Simulation summary

amorphous InGaZnO4 of low density (5.53 g/cm³), O atom (bonded to 1 In, 1 Ga and 1 Zn; 2.76 Å from the defect) at an O vacancy (charge 0; the missing O was bonded to 2 In, 1 Ga and 1 Zn; nearest metals Ga at 1.4 Å, Zn at 1.6 Å, In at 2.5 Å, In at 2.9 Å and Ga at 3.1 Å) / r2SCAN (remark: not checked against measurements; a learned potential made the glass; with the core hole its sign may differ) / initial-state ΔBE(O 1s) vs. the O mean in the defect-free film: -0.12 eV / initial-state O 1s core-level binding energy shift relative to the same atom in the defect-free structure: 0.03 eV